First-principles data

According to r²SCAN + one-dimensional multiphonon theory with HSE06 coupling, the Pt-H pair (Pt_{Si}–H_{i}) in diamond cubic silicon (net spin 1 μB at charge 0 and 0 μB at charge -1) (remark: the spin is unsure; the carrier changes its orbital on the way; from an extrapolated curve; other routes probably dominate; such values missed their lab check badly, and real capture can be far faster) has a direct multiphonon-emission cross section for valence-band hole capture at 300 K, q = -1 of 1.5e-19 cm². According to HISS + one-dimensional multiphonon theory with HSE06 coupling, a Li interstitial in alpha-quartz silica (space group P3_221, #154) (net spin 0 μB at charge +1 and 1 μB at charge 0) (remark: one charge is never the lowest (negative U); from an extrapolated curve; other routes probably dominate; such values missed their lab check badly, and real capture can be far faster) has a direct NMP electron capture cross section, 300 K, charge state +1 of 1.3e-19 cm². At the HSE06 + one-dimensional multiphonon theory level, interstitial O in bixbyite indium(III) oxide (space group Ia-3, #206) (net spin 1 μB at charge +1 and 0 μB at charge 0) (remark: the host also self-traps holes; from an extrapolated curve; near or past the s-wave limit, so it only shows fast capture; such values missed their lab check badly, and real capture can be far faster) shows a direct multiphonon-emission cross section for valence-band hole capture at 300 K, q = 0 of 6.1e-15 cm², a direct multiphonon-emission cross section for valence-band hole capture at 150 K, q = 0 of 9.6e-15 cm², a direct multiphonon-emission cross section for valence-band hole capture at 450 K, q = 0 of 4.5e-15 cm², a hole trapping coefficient at 300 K via direct multiphonon emission, trap charge state 0 prior to capture of 3.2e-08 cm³/s and a thermal activation energy of σ_p near 300 K, hole capture by the defect in charge state 0 of -0.02 eV. At the HSE06 + one-dimensional multiphonon theory level, a C-on-O substitution in monoclinic hafnia (space group P2_1/c, #14) (on the O site with 4 Hf neighbours at a mean 2.20 Å, net spin 1 μB at charge +1 and 0 μB at charge 0, in a metastable form at charge +1) (remark: one charge is never the lowest (negative U); other routes probably dominate; depends on where the coupling is taken; such values missed their lab check badly, and real capture can be far faster) shows a direct NMP electron capture cross section, 300 K, charge state +1 of 6.3e-20 cm², a direct NMP electron capture cross section, 150 K, charge state +1 of 8.1e-21 cm², a direct NMP electron capture cross section, 450 K, charge state +1 of 5.6e-19 cm², an electron capture coefficient C_n at 300 K by direct multiphonon capture, initial charge state +1 of 5.9e-13 cm³/s and a thermal activation energy of σ_n near 300 K, electron capture at q = +1 of 0.12 eV. According to DD-r²SCAN + one-dimensional multiphonon theory with HSE06 coupling, a Mn-on-Ga substitution in beta-gallium(III) oxide (on the Ga site with 6 O neighbours at a mean 2.00 Å, net spin 4 μB at charge 0 and 5 μB at charge -1) (remark: the host also self-traps holes; from an extrapolated curve; other routes probably dominate; such values missed their lab check badly, and real capture can be far faster) has a direct multiphonon-emission cross section for valence-band hole capture at 300 K, q = -1 of 8.6e-24 cm². At the r²SCAN + one-dimensional multiphonon theory with HSE06 coupling level, a Cd-on-Si substitution in 4H-silicon carbide (on the hexagonal site of Si, net spin 2 μB at charge 0 and 1 μB at charge -1) (remark: from an extrapolated curve; other routes probably dominate; such values missed their lab check badly, and real capture can be far faster) shows a direct multiphonon-emission cross section for valence-band hole capture at 300 K, q = -1 of 2.4e-15 cm². At the DD-r²SCAN + one-dimensional multiphonon theory with HSE06 coupling level, a Pt interstitial in β-silicon nitride (net spin 1 μB at charge -1 and 0 μB at charge -2) (remark: one charge is never the lowest (negative U); such values missed their lab check badly, and real capture can be far faster) shows a direct NMP electron capture cross section, 300 K, charge state -1 of 7.8e-22 cm². At the HSE06 + one-dimensional multiphonon theory level, Ag on Ga's site in InGaZnO4 (space group P2/m) (with its cations ordered, net spin 0 μB at charge 0 and 1 μB at charge -1) (remark: such values missed their lab check badly, and real capture can be far faster) shows a direct NMP electron capture cross section, 300 K, charge state 0 of 5.6e-16 cm², a direct NMP electron capture cross section, 150 K, charge state 0 of 5.8e-16 cm², a direct NMP electron capture cross section, 450 K, charge state 0 of 6e-16 cm², an electron capture coefficient C_n at 300 K by direct multiphonon capture, initial charge state 0 of 1.3e-08 cm³/s and a thermal activation energy of σ_n near 300 K, electron capture at q = 0 of 0.00 eV.